| Formula | Space group | Theory | K_0 [GPa] |
|---|---|---|---|
| SrPd₃O₆ (strontium palladium oxide) | #65 | DFT (r2SCAN) | 178 |